DFT results

* Cu2YTe3 (space group C2/m): r²SCAN+rVV10 ρ 6.43 g/cc, signed distance to the hull of all other phases (positive above) 61 meV atom⁻¹, cohesion energy 4.04 eV/atom
* Ga2CuLi2 (space group R-3m): r2SCAN V/N 13.5 Å³/atom
* wurtzite-derived WZn3N4: DD-r²SCANH with spin-orbit coupling DD-r2SCANH minimum direct gap minus fundamental gap 0.15 eV
* La5GeSe4 (space group I4/m): r2SCAN ρ 6.19 g/cc, signed distance to the hull of all other phases (positive above) 1 meV atom⁻¹, cohesion energy 5.43 eV/atom, total DOS at the Fermi energy 0.47 per eV per atom
* Cu3Au-type Pt3Sc (211): r2SCAN surface formation energy 2.22 J/m²
* MgCdTe2 (space group P-4m2): r²SCAN+rVV10 ρ 4.79 g/cc, signed distance to the hull of all other phases (positive above) 3 meV atom⁻¹, cohesion energy 2.81 eV/atom
* Ta7AuBa8O16N8 (110) (space group P4mm): r2SCAN (remark: may be polar) surface formation energy 1.05 J/m²
* V3TiO9 (space group C2/m): r²SCAN+U bulk modulus B 136 GPa
* Sc2Se3 (space group Fddd): r²SCANh calculated lowest direct bandgap 1.54 eV, calculated Eg^SOC 1.37 eV, ρ 4.48 g/cc; vs measured: band gap 2.13 eV, density 4.55 g/cm³ (Sc2S3 type, orthorhombic, 298 K)
* ThB12 (space group Fm-3m): r2SCAN ρ 5.48 g/cc, signed distance to the hull of all other phases (positive above) 27 meV atom⁻¹, cohesion energy 6.43 eV/atom, total DOS at the Fermi energy 0.12 per eV per atom
* Ag2HgSiS4 (space group Pmn21): r²SCAN+rVV10 V/N 22.0 Å³/atom
* CrSb3C8N8H20F24 (space group P1): HSE06 calculated energy band gap 2.97 eV